SnS [Amm2, no. 38]
functional: r²SCAN+rVV10
energy of formation: -0.43 eV/atom
experiment: SnS (Pnma): formation enthalpy = -100 kJ/mol (298 K)